Simulation summary

YMg4Cu (Cmmm, No. 65), (110)-oriented surface, Mg-terminated, with Mg, Mg, Mg and Mg beneath
functional: r2SCAN
electron work function: 3.5 eV

NiSi3P2 (P1, No. 1), (11-1)-oriented surface, terminated by 0.5 Si (out of 2 Si), with 2 P beneath
functional: r2SCAN
electron work function: 5.4 eV

YFe4Al8 (I4/mmm), (110) surface, ending in 2 Fe over 2 Al
functional: r2SCAN
electron work function: 4.0 eV

TaNb3Ru4 (P4/mmm), (001) surface, ending in half a plane of Ru over Nb, Ru and Ta
functional: r2SCAN
electron work function: 4.0 eV

TiRuO4 (Cmmm, No. 65), (110)-oriented surface, O-terminated, with Ti beneath
functional: r2SCAN
electron work function: 6.1 eV

Sc5Hf3N8 (R-3m, No. 166), (10-11)-oriented surface, terminated by half a plane of Sc2Hf2, with 4 N beneath
functional: r2SCAN
electron work function: 3.9 eV

TaZn2 (P63/mmc, No. 194), (10-10)-oriented surface, terminated by 2 Zn, with 2 Zn and Ta2Zn beneath
functional: r2SCAN
electron work function: 4.3 eV

chalcopyrite TlCuS2 (I-42d), (101) surface, ending in half a plane of S over Cu
functional: r2SCAN
electron work function: 5.6 eV

HfZrZn6 (P-6m2, No. 187), (10-11)-oriented surface, ZrZn-terminated, with HfZn beneath
functional: r2SCAN
electron work function: 4.0 eV

Hf3TiSi4 (Pm, No. 6), (001)-oriented surface, terminated by half a plane of Si, with Si and Hf beneath
functional: r2SCAN
electron work function: 4.7 eV

TiCuGe2 (P4/nmm, No. 129), (001)-oriented surface, Ti-terminated, with Ge beneath
functional: r2SCAN
electron work function: 3.6 eV

Ni3Pd7 (C2/m, No. 12), (510)-oriented surface, Ni3Pd7-terminated, with Ni3Pd7 beneath
functional: r2SCAN
electron work function: 4.8 eV

CoNiAs4 (P2/m, No. 10), (001)-oriented surface, As-terminated, with Ni beneath
functional: r2SCAN
electron work function: 5.1 eV

Ti3AuAl2 (Cmmm, No. 65), (010)-oriented surface, Ti-terminated, with Al beneath
functional: r2SCAN
electron work function: 4.0 eV

LuCoC (P42/mmc), (001) surface, ending in half a plane of Lu over CoC
functional: r2SCAN
electron work function: 3.2 eV

Mn2CoSn3 (Cmmm, No. 65), (001)-oriented surface, terminated by half a plane of Sn, with Mn2CoSn beneath
functional: r2SCAN
electron work function: 4.6 eV

YRh4B4 (P42/nmc, No. 137), (101)-oriented surface, B-terminated, with half a plane of Y and Rh beneath
functional: r2SCAN
electron work function: 3.7 eV

B2 WMo, (111)-oriented surface, Mo-terminated, with W beneath
functional: r2SCAN
electron work function: 4.1 eV

Ti5N2 (C2/c, No. 15), (301)-oriented surface, Ti-terminated, with Ti3N2 beneath
functional: r2SCAN
electron work function: 3.1 eV

CoNi3 (R-3m), (10-11) surface, ending in Ni over Ni and Co
functional: r2SCAN
electron work function: 4.7 eV

La6NiGa2 (P-62m, No. 189), (11-20)-oriented surface, La-terminated, with 2 La beneath
functional: r2SCAN
electron work function: 2.9 eV

Sc11Si10 (I4/mmm), (101) surface, ending in Si over 4 Sc
functional: r2SCAN
electron work function: 3.7 eV

TaCo4Ga3 (I4/mmm, No. 139), (001)-oriented surface, terminated by half a plane of Ga, with 2 Co beneath
functional: r2SCAN
electron work function: 4.2 eV

Pd3CuAl4 (R3, No. 146), (11-20)-oriented surface, Al-terminated, with CuAl beneath
functional: r2SCAN
electron work function: 4.7 eV